Compound & Symmetry & Method & Remark & net magnetization [μB per atom] \\
\hline
VZnC & I4/mmm & r2SCAN & - & 0.00 \\
Pa2CrSi2 & C2/m & r2SCAN & - & 0.00 \\
strontium nickel oxide (Sr$_2$NiO$_4$) & #139 & r2SCAN & the magnetic order is undecided & 0.09 \\
cobalt manganese sulfide (CoMnS$_2$) & #156 & r2SCAN & - & 0.00 \\
molybdenum antimonide (MoSb) & #62 & r2SCAN+rVV10 & - & 0.00 \\
NbCuAu3As3 & P-6m2 & r2SCAN+rVV10 & - & 0.00 \\
lithium cobalt manganese oxide (LiCoMnO$_4$) & #74 & r2SCAN+U & - & 0.00 \\
AsIn$_3$S$_6$ & #2 & r2SCAN+rVV10 & - & 0.00 \\
Cu$_3$O$_{16}$P$_4$Pb$_3$ & #15 & r2SCAN+rVV10 & the magnetic order is undecided & 0.04 \\
RbCr3O8 & C2/m & r2SCAN & - & 0.00 \\
Ti-Mn-Ga compound Ti$_2$Mn$_3$Ga & #194 & r2SCAN & the magnetic order is undecided & 0.00 \\
magnesium hafnate & #148 & r2SCAN & - & 0.00 \\